First-principles data

complex of Ni_W and a nearby H adatom in unsupported monolayer 2H-WSe2; rev-vdW-DF2 (remark: a lower bound, as the guest's own compounds aren't counted; not checked against measurements); formation energy when neutral (W-rich, with Ni from fcc Ni and H from H2 gas) 3.18 eV; formation energy when neutral (Se-rich, with Ni from fcc Ni and H from H2 gas) 1.70 eV
Zr on S's site in free-standing monolayer 2H-MoS2; r²SCAN+rVV10 (remark: not checked against measurements); formation energy when neutral (from hcp Zr and α-S) 2.19 eV
free-standing 2H-MoTe2 monolayer with Bi at the Mo site; rev-vdW-DF2 (remark: not checked against measurements); formation energy when neutral (from solid Bi and bcc Mo) 3.60 eV